hybrid DFT (HSE06) run on Ga7AlAs8 (F-43m, No. 216), Ta on the Al site (Ta_{Al}), atomically ordered alloy finished: distance from the Ta atom to its nearest neighbour, As (charge +2) = 2.47 Å, displacement of the Ta atom from the lattice site (charge +2) = 0.06 Å, distance from the Ta atom to its nearest neighbour, As (charge 0) = 2.51 Å, displacement of the Ta atom from the lattice site (charge 0) = 0.00 Å